Computed values

BCuHg₂S₄ (#82)
functional: SCAN+rVV10
remark: doubtful: it includes the strain energy of another functional's geometry
energy of formation: -0.34 eV/atom

AgCl₃Sn (#148)
functional: PBEsol
energy of formation: -0.79 eV/atom

SrMg2Ag2Sn2 (R-3m)
functional: r²SCAN+D3(BJ)
remark: doubtful: it includes the strain energy of another functional's geometry
energy of formation: -0.39 eV/atom

Al₂Ir₂NiZnZr₃ (#38)
functional: HSE06
remark: doubtful: it includes the strain energy of another functional's geometry
energy of formation: -0.87 eV/atom

Ag₂CaSe₂ (#164)
functional: PBEsol
energy of formation: -0.83 eV/atom

SbTi₃ (#221)
functional: LDA
remark: doubtful: it includes the strain energy of another functional's geometry
energy of formation: -0.38 eV/atom

IrO₈W₃ (#71)
functional: PBEsol
energy of formation: -1.66 eV/atom

TiWO4 (Pnc2)
functional: PBEsol
energy of formation: -2.48 eV/atom